PBE0-D3(BJ)/SMD//B3LYP-D4 predicts that Si–Si bond breaking by HF attack on SiH(SiH$_{3}$)(OH)-SiH$_{3}$ in water (cluster model for Si) (3 further explicit waters, etchant at 1 mol/L, associative path) (remark: this method missed its lab check) has a Gibbs energy barrier at 25 °C (largest rise from the reactants or any minimum reached first) of 89.5 kJ/mol and a log10 of the Eyring rate per bond in s⁻¹ (25 °C, 1 mol/L of etchant) of -2.9.
r²SCAN gives a niobium atom occupying an aluminum lattice site (Nb$_{\mathrm{Al}}$) in alpha-aluminium oxide (remark: the spin is unsure) a unpaired electrons (charge +2) of 0.0, a unpaired electrons (charge +1) of 1, a unpaired electrons (charge 0) of 2, a unpaired electrons (charge -1) of 3, a local moment on the Nb atom (charge +1, in its PAW sphere) of 0.78 μB and a local moment on the Nb atom (charge 0, in its PAW sphere) of 1.52 μB.
ωB97M-V//r2SCAN+rVV10 predicts that the etch reaction AgCl(s) + CF3COOH(g) → Ag(CF3COO)(g) + HCl(g) of bulk crystalline AgCl (Fm-3m) (remark: only r2SCAN+rVV10 has a lab check's verdict) has an overall reaction energy per atom removed of 2.77 eV.
one-shot HSE06 on r2SCAN+rVV10 orbitals and geometries gives a free-standing (001) film of 4 cation layers cut from tetragonal (P42/nmc) Hf0.5Zr0.5O2 (indexed on a 3.6 × 3.6 × 5.2 Å cell, Hf and Zr in alternate planes, in-plane lattice relaxed, with areas as cut, bare) (remark: not checked against measurements) an energy of the crystal that it was cut from relative to the bulk monoclinic (P21/c) phase of 125.5 meV per cation.
CCSD(T)//ωB97X-D3(BJ) predicts that the gas-phase dissociative ionization e⁻ + SiH3(SH) → SiH2(SH) + H⁺ + 2 e⁻ (remark: not checked against measurements) has a thermochemical threshold energy at 0 K of 17.42 eV.
TASK on r2SCAN geometries gives Si-doped GaAs (F-43m, 6.25% of Ga sites substituted, 1.4×10²¹ cm⁻³) (periodic array of neutral dopants, at the undoped r2SCAN lattice, no spin-orbit coupling) (remark: the same calculation in HSE06 missed its lab check) a computed change in the band gap on doping (between the host-like band edges) of -0.057 eV.
RPBE//rev-vdW-DF2 predicts that the reaction Ni(acac)* → Ni(CH3C(O)CHC(CH2)O)* + H* on Ni(111) (acac: acetylacetonate) (remark: this method puts whole depositions too far uphill) has a reaction energy (each species adsorbed separately) of 0.60 eV.
r2SCAN+rVV10 gives a surface O atom (bonded to H and Si, and to Hf of the adsorbate; level with the adsorbate-free surface's top heavy atom) beside the adsorbed product of the step O-Hf(NEtMe)3* + H2Se → O-Hf(NEtMe)2(SeH)* + HNEtMe (earlier: Hf(NEtMe)4 binds at O-H and loses NEtMe as HNEtMe) on α-cristobalite SiO$_{2}$ (101) with silanol number α$_{OH}$ = 4.9 nm⁻² (single silanols) (coverage 0.61 per nm²) (remark: the product may have lower forms) a bond length O-H of 0.97 Å, a bond length O-Si of 1.66 Å and a bond length O-Hf (to the adsorbate) of 2.48 Å.